Calculated properties

formula, symmetry, case, theory, remark, conduction band minimum below the vacuum level [eV]
NaCuZrTe3, Pnma, "(100) surface, 14.7 Å film", r²SCAN, -, 3.5
WMo4S4Se6, -, "As substituting for S (site 4 of 4) in a sheet, 12.5% As", r²SCAN, doubtful, 5.8